DFT results

| formula | symmetry | case | method | remark | result |
|---|---|---|---|---|---|
| gas-phase reaction TaCl4(OiPr) → TaHCl4 + Me2CO | - | - | CCSD(T)//PBE0-D3(BJ) | not checked against measurements; the saddle lies below the separated products; a structure keeps a stray imaginary mode | enthalpy of activation at 298 K (one step) 170.5 kJ mol⁻¹ |
| In-Ga-Zn oxide (amorphous, 1:1:2 metal atomic ratio) | - | Ga atom (bonded to 4 O; 3.43 Å from the defect) at interstitial H (charge -1; as H on metal; nearest metals Zn at 1.7 Å, Ga at 1.7 Å, Zn at 2.9 Å, Zn at 3.0 Å and In at 3.3 Å) | r²SCAN | such values missed their lab check; a learned potential made the glass; usually not the lowest form at this charge; includes a lasting rearrangement of the glass | nuclear quadrupole coupling constant C_Q of ⁷¹Ga 13.5 MHz; quadrupolar asymmetry parameter ηQ 0.68 |
| disordered RuO2 layer on Ru(0001), with 3.8 OH per nm² (a model of ruthenium's native oxide) | - | reaction pyridine → C5H5N* (in which its C bonds to the surface's O), 1.57 nm² cell | r2SCAN+rVV10 | not checked against measurements; one patch of a glass that a learned potential made | reaction energy with the products still adsorbed, referenced to the separated reactants -0.39 eV |
| gas-phase reaction CaI2 → CaI + I | - | - | CCSD(T)//PBE0-D3(BJ) | not checked against measurements | bond dissociation enthalpy (BDE) at 298 K 349.5 kJ mol⁻¹ |
| amorphous Al2O3 with 7.2 OH/nm² | - | reaction O-H* + MoO2Cl2 → O-MoO2Cl* + HCl at a full inhibitor layer of bis(dimethylamino)dimethylsilane (bound by SiMe2(NMe2)2 + H* → SiC4H12N* + C2H7N; 1.8 per nm²), less one molecule per cell,, A = 1.11 nm², P = 10 Pa | transition-state theory on HSE06-D3(BJ)//r2SCAN+rVV10 | not checked against measurements; one patch of a glass that a learned potential made; the slab has a lower form; with estimated vibrations | Arrhenius activation energy of the reaction from the adsorbed state at 400 °C 0.70 eV; log10 k_fwd (k_fwd in s⁻¹, adsorbed reactant) at 400 °C 8.0; base-10 logarithm of the reverse rate coefficient in s⁻¹ at 400 °C 8.5; Ea for desorption of the gaseous product (Arrhenius, 400 °C) 0.46 eV; log10 of the desorption rate constant of the gaseous product in s⁻¹ at 400 °C 12.0; log10 of the reactive sticking coefficient at 400 °C 0.0 |
| clean AlN(10-10) | - | band of the rock of NH2 bonded to Al and N (mixed with the twist of NH2 bonded to Al and N; one mode per cell) at the reacting site after the step N2H4(g) → N2H3* + H* (at two bonded surface atoms (bare Al and bare N)), lateral cell size 1.2 nm² | rev-vdW-DF2 | the product may have lower forms | harm. freq. 735 cm-1 |
| w-GaN:Sc with Sc at 25% of cation sites | - | (0001) film, biaxial strain ε = +1%, one quasi-random cation arrangement in a Ga36Sc12N48 cell | r²SCAN | the same calculation in r2SCAN+rVV10 missed its lab check | ε∞ perpendicular to c 5.72; high-frequency dielectric constant parallel to the c axis 5.84 |
| In-Ga-Zn oxide (amorphous, 3:1:1 metal atomic ratio) | - | O atom (bonded to 1 In, 1 Ga and 1 Zn at 1.88 to 2.12 Å), sample 1, generated by quenching, no defect introduced | r²SCAN | such values missed their lab check; a learned potential made the glass | ¹⁷O quadrupole coupling constant (C_Q) 5.75 MHz; quadrupolar asymmetry parameter ηQ 0.49 |
| an O vacancy holding one H in amorphous Ga-Zn oxide (Ga:Zn = 1:2) | - | mean over sites, Fermi level at the conduction band minimum, against ½O2 and ½H2 | r²SCAN | a learned potential made the glass; not checked against measurements | E^f (q = +1) 3.40 eV |
| gas-phase dissociative electron attachment e⁻ + RhCp(C2Me2)(CO) → RhCp(CO)⁻ + MeC≡CMe | - | C2Me2: 2-butyne | ωB97M-V//ωB97X-D3(BJ) | not checked against measurements | thermodynamic threshold energy at 0 K 0.30 eV |
| Si | Fd-3m | Bi_Si at the (111) intrinsic stacking fault, 0 charge state, dopant plus its carrier as at high doping levels, with respect to its bulk site | r2SCAN (VASP) | not checked against measurements | site energy ΔE in a hexagonal (ABA) stacking environment, 0.4 Å from the central plane of the planar defect -0.114 eV; site energy ΔE in a hexagonal (ABA) stacking environment, 2.8 Å from the central plane of the planar defect -0.026 eV; E_site at d = 3.6 Å from the fault center (cubic layer) -0.041 eV; E_site at d = 5.9 Å from the fault center (cubic layer) 0.023 eV; E_site at d = 9.8 Å from the fault center (cubic layer) -0.002 eV |
| formation of HBr and GeHBr(GeH3)2 from Br2 and GeH2(GeH3)2 in aqueous solution | - | 1 mol dm⁻³ in pure water, undissociated forms, no explicit solvent | LC-ωPBE-D3(BJ)/SMD//B3LYP-D4 | checked against only a few measurements | Gibbs free energy of reaction at 25 °C -195.6 kJ mol⁻¹ |